Simulation summary

PBEsol run on ordered Zr₀.₅Ti₀.₅Si₂ in P2/c, monoclinic, neutral interstitial O, 36-atom cell, from the pure elements finished: defect formation energy = -1.7 eV
PBEsol run on GaAl₂As₃ (gallium aluminum arsenide) in P3m1, trigonal, (112̄0) surface plane, 4.0 Å film finished: average nearest-neighbor distance = 2.404 angstrom, film thickness t from the outermost nuclear positions = 2.505 angstrom, minimum distance between any two atoms = 2.400 angstrom
MS2 run on TiHfCN in R3m, rhombohedral, neutral Hf-site vacancy, 28-atom cell finished: mean density of states in a window of roughly ±0.4 eV centred on EF = 0.197 states/eV per atom
HSE06@PBE run on α-quartz germanium(IV) oxide in P3₂21, trigonal, (0001) surface plane, 9.6 Å film finished: calculated energy gap = 5.1 eV; vs measured: bulk GeO2 (hexagonal, quartz type, P3121): band gap 6.6 eV
rev-vdW-DF2 run on intermetallic PtNi₂Al₃ in Cmmm, orthorhombic finished: mean density of states in a window of roughly ±0.2 eV centred on EF = 0.384 states/eV per atom
r²SCAN+D3(BJ) run on ZrSSe in C2/m, monoclinic, two-dimensional structure, 2 layers finished: ionisation energy = 6.2 eV
MACE-MPA-0 (machine-learned potential) run on ordered Ge₀.₁₂₅Si₀.₈₇₅ in P1, triclinic, B substitutional on Si (site 3 of 7), 1 in 28 finished: substitution energy E_sub = 0.7 eV
PET-OMat-S (machine-learned potential) run on Ni₄As₃Bi in Imm2, orthorhombic (remark: doubtful: it relaxed to a cell whose proportions differ from the given one's by over 8%) finished: bulk modulus = 117 GPa
r2SCAN run on Ti₃Pt₂NiGe₃ (titanium platinum nickel germanide) in I4̄m2, tetragonal, (100) surface plane, 4.1 Å film finished: E_vac − EF = 4.5 eV
PBEsol run on ordered Ga₀.₅Al₀.₅P₀.₂₅As₀.₇₅ in Amm2, orthorhombic finished: G_VRH = 42.97 GPa, E_Hill = 108.1 GPa
PBE+D3(BJ) run on GaAl₂AsSb₂ in Imm2, orthorhombic, (100) surface plane, 4.2 Å film finished: ionisation energy = 5.2 eV
HSE06@PBE run on Ge₂Si in P3m1, trigonal, (112̄0) surface plane, 7.9 Å film, hydrogen-capped finished: ionisation energy = 4.9 eV
PBE+D2 run on Sc2SeTe2 in R-3m, sheet, 1 layer finished: CBM depth below vacuum = 5.0 eV
vdW-DF-cx run on GeSiCSn in Pm, monoclinic, neutral Si-site vacancy (next to 4 Ge), 24-atom cell, from the pure elements (remark: doubtful: it includes the strain energy of another functional's geometry) finished: defect formation energy = 0.2 eV
PET-MAD-S 1.6 (machine-learned potential) run on frankdicksonite (barium difluoride), (111) surface plane, 14.4 Å film finished: surface energy σ = 0.4 J m⁻²; vs measured: surface energy 0.28 J/m² ((111) face, extrapolated to 0 K, cleavage or contact angle)
PBE+D3(BJ) run on In₃PAs₂ in P3m1, trigonal, (112̄0) surface plane, 4.3 Å film finished: CBM depth below vacuum = 3.4 eV